r2SCAN+rVV10 run on Mg4SnO5 [C2/m] finished: crystal density = 4.38 g/cm^3, ΔE vs. competing phases = 118 meV per atom, cohesive energy per atom = 5.09 eV atom⁻¹
r2SCAN+U+rVV10 run on Bi₃NiO₆ [No. 2] finished: calculated band gap Eg = 1.56 eV
r2SCAN+rVV10 run on As2TeSeS [P21/m], (001) surface finished: γ_surf = 0.17 J m-2
DFT (PBEsol) run on Mg2NiRh5Si2 [P4/mbm], (311) surface finished: γ_surf = 1.84 J m-2